At the transition-state theory on ωB97M-V//r²SCAN+rVV10 level, dichlorobis(cyclopentadienyl)hafnium adsorbed on a full inhibitor layer of bis(dimethylamino)dimethylsilane (bound by SiMe2(NMe2)2 + H* → SiC4H12N* + C2H7N; 2.1 per nm²) on amorphous SiO2 film surface with an areal OH density of 4.1/nm² (simulation cell cross-section 1.45 nm²) (remark: not checked against measurements; one patch of a glass that a learned potential made; the slab has a lower form; with estimated vibrations) shows a molecular desorption activation energy from the local Arrhenius slope at 250 °C of 0.88 eV, a log10[k_des,mol (s⁻¹)] at 150 °C of 7.2, a log10[k_des,mol (s⁻¹)] at 250 °C of 9.2 and a log10[k_des,mol (s⁻¹)] at 350 °C of 10.5.